Simulation summary

[DFT (PBE)] Ta2Nb2C3 (space group R3m): near-Fermi-level density of states (DOS, window half-width ≈ 0.4 eV) = 0.349 states/eV per atom
[DFT-LDA] SrHg (space group Pm-3m, cubic): near-Fermi-level density of states (DOS, window half-width ≈ 0.4 eV) = 0.615 states/eV per atom
[DFT (PBEsol)] Ti3SeS2 (space group Cm, monoclinic), Hf_Ti (next to 3 S and 3 Se), 1 out of 18: near-Fermi-level density of states (DOS, window half-width ≈ 0.4 eV) = 0.321 states/eV per atom
[LAK] TaWMo3P5 (space group P3m1), As substituting for P (site 4 of 5), 1 in 20: near-Fermi-level density of states (DOS, window half-width ≈ 0.4 eV) = 0.374 states/eV per atom
[DFT (PBEsol)] RhCuAl2 (space group Pmm2, orthorhombic), Zn_Cu (site 1 of 3), 1 out of 6: near-Fermi-level density of states (DOS, window half-width ≈ 0.4 eV) = 0.314 states/eV per atom
[r2SCAN meta-GGA] C15 ZrMo2: near-Fermi-level density of states (DOS, window half-width ≈ 0.4 eV) = 0.577 states/eV per atom
[r2SCAN meta-GGA] MgRuSn4 (space group I4/mcm, tetragonal), V_Ru×, simulation box of 24 atoms: near-Fermi-level density of states (DOS, window half-width ≈ 0.4 eV) = 0.318 states/eV per atom
[WC] rock-salt InN (space group Fm-3m, cubic): near-Fermi-level density of states (DOS, window half-width ≈ 0.4 eV) = 0.211 states/eV per atom
[r2SCAN meta-GGA] rutile WO2 (space group P42/mnm, tetragonal), N_O, with 12.5% nitrogen: near-Fermi-level density of states (DOS, window half-width ≈ 0.4 eV) = 0.325 states/eV per atom
[DFT (PBEsol)] Si2CGe (space group P3m1, trigonal), Ge_C×, simulation box of 36 atoms: near-Fermi-level density of states (DOS, window half-width ≈ 0.4 eV) = 0.229 states/eV per atom
[r2SCAN meta-GGA] LaRu3Si2 (space group P6/mmm, hexagonal), Ba_La, 1 out of 9: near-Fermi-level density of states (DOS, window half-width ≈ 0.4 eV) = 0.411 states/eV per atom
[r2SCAN meta-GGA] Nb6AlGa (space group Pm-3, cubic): near-Fermi-level density of states (DOS, window half-width ≈ 0.4 eV) = 1.191 states/eV per atom, alloy formation enthalpy from the Pm-3n parent compounds Nb3Ga and Nb3Al = -4.117 meV per atom
[PW91] ZrTiSi2 (space group P21/m), Zn substituting for Si (next to 2 Si, 4 Ti and 3 Zr), under +1% of biaxial strain in the (100) plane (on the ordered crystal's own axes), 25% Zn: near-Fermi-level density of states (DOS, window half-width ≈ 0.4 eV) = 0.602 states/eV per atom
[r2SCAN meta-GGA] anti-rutile Ti2N, O_i×, simulation box of 24 atoms: near-Fermi-level density of states (DOS, window half-width ≈ 0.4 eV) = 0.470 states/eV per atom
[r2SCAN meta-GGA] Pu2C3-type La2C3: near-Fermi-level density of states (DOS, window half-width ≈ 0.4 eV) = 0.609 states/eV per atom
[r2SCAN+D3(BJ)-ATM] ScAgGe (space group P31m, trigonal), Sc_i×, simulation box of 27 atoms (remark: doubtful: a label or description may not fit the structure that was computed): near-Fermi-level density of states (DOS, window half-width ≈ 0.4 eV) = 0.411 states/eV per atom
[DFT (PBE)] Mg3Al4 (space group C2/m): near-Fermi-level density of states (DOS, window half-width ≈ 0.4 eV) = 0.374 states/eV per atom
[DFT (PBE)] TaNbS2Te2 (space group P-6m2, hexagonal) (remark: doubtful): near-Fermi-level density of states (DOS, window half-width ≈ 0.4 eV) = 0.783 states/eV per atom
[DFT (PBEsol)] 2H-LaBr2, Sr_La, 1 out of 8 (remark: doubtful): near-Fermi-level density of states (DOS, window half-width ≈ 0.4 eV) = 0.826 states/eV per atom
[DFT (PBEsol)] Fe2Co6NiSi3 (space group P-3m1, trigonal), Ge_Si (14-fold site), with 11.1% germanium: near-Fermi-level density of states (DOS, window half-width ≈ 0.4 eV) = 0.864 states/eV per atom, near-EF spin polarization = -43.28 %, total magnetization of the cell = 36.74 Bohr magnetons, largest atomic spin magnetic moment = 2.730 Bohr magnetons
[DFT (PBEsol)] orthorhombic Mo2C: near-Fermi-level density of states (DOS, window half-width ≈ 0.4 eV) = 0.581 states/eV per atom
[DFT (PBEsol)] TiCrN2 (space group P4/mmm, tetragonal), Mo_Cr, with 12.5% molybdenum: near-Fermi-level density of states (DOS, window half-width ≈ 0.4 eV) = 0.467 states/eV per atom, near-EF spin polarization = 14.60 %, total magnetization of the cell = 15.96 Bohr magnetons, largest atomic spin magnetic moment = 2.298 Bohr magnetons
[WC] Ru3Pt (space group Imm2, orthorhombic), Ru_Pt×, simulation box of 36 atoms: near-Fermi-level density of states (DOS, window half-width ≈ 0.4 eV) = 1.075 states/eV per atom
[DFT (PBEsol)] TaNbSe2Te2 (space group P-6m2), neutral Te-on-Se antisite, 24-atom cell (remark: doubtful): near-Fermi-level density of states (DOS, window half-width ≈ 0.4 eV) = 0.749 states/eV per atom